Calculated properties

According to RPBE-D3//r2SCAN+rVV10, Co(MeCp)2 adsorbed on hydroxylated α-Al2O3(0001), with 15.3 bridging OH per nm² (not dissociated, surface concentration 0.73E14 cm-2) (remark: not checked against measurements) has a ΔE_ads (negative means binding) of -0.85 eV. According to r2SCAN+rVV10, a free-standing (001) film of 4 cation layers cut from polar orthorhombic (Pca21) HfO2 (polar axis c, with 1 × (OH⁻ added on the positive face and H⁺ added on the negative face) per 26 Å² cell) (remark: not checked against measurements) has a mean cation q_Bader (cation layer 1 from the +P face) of 2.62 e, a mean cation q_Bader (cation layer 2 from the +P face) of 2.66 e, a mean cation q_Bader (cation layer 3 from the +P face) of 2.66 e and a mean cation q_Bader (cation layer 4 from the +P face) of 2.62 e.